orthorhombic magnesium palladium copper oxide (MgPdCuO4) (Imma), Zn_Cu, 1-in-4 replacement / r²SCAN / total spin moment ms of the cell 3 μB / largest local magnetic moment (spin contribution) 0.682 μB
tetragonal intermetallic Nb2Ru2Au (P4/mbm), neutral Nb_Au, 30-atom supercell / SG4 / N(E) within ~0.4 eV of EF 0.757 states/eV per atom